Calculated properties

HfC in Fm-3m, dissolved Na, rich limits set by the pure elements or spontaneous vacancies, ignoring other compounds by optB86b-vdW on r2SCAN geometries (remark: the same calculation in r2SCAN missed its lab check; this route is in doubt) => equilibrium activation energy of diffusion by Hf vacancies, from its most stable site (Hf-rich) 11.07 eV, equilibrium activation energy of diffusion by Hf vacancies, from its most stable site (C-rich) 9.65 eV
HfN in #225, La dissolved, Δμ<sub>i</sub> ≤ 0 and vacancy E<sub>f</sub> ≥ 0 as the only bounds on the rich limits, no limits from other compounds by PBEsol on r2SCAN geometries (remark: the same calculation in r2SCAN missed its lab check) => equilibrium activation energy of diffusion by Hf vacancies, from its most stable site (Hf-rich) 6.48 eV, equilibrium activation energy of diffusion by Hf vacancies, from its most stable site (N-rich) 4.59 eV